First-principles data

bixbyite O3Sc2, Mg atom occupying a Sc lattice site next to a N atom occupying an O lattice site, charge +3, C1 symmetry | HSE06 at r2SCAN's lattice | average distance between the defect N atom and 2 neighboring O atoms: 1.345 Å | average distance between the defect Mg atom and 3 neighboring O atoms: 2.001 Å
sapphire (Al2O3), Ga atom occupying an Al lattice site next to a N atom occupying an O lattice site, charge +3, C1 symmetry | HSE06 at r2SCAN's lattice | average distance between the defect N atom and 2 neighboring O atoms: 1.465 Å
HfO2 (space group Pca2_1), N atom occupying an O lattice site next to a Zr atom occupying a Hf lattice site, charge +3, at a 3-fold site of O, C1 symmetry | HSE06 at r2SCAN's lattice | average distance between the defect N atom and 2 neighboring O atoms: 1.427 Å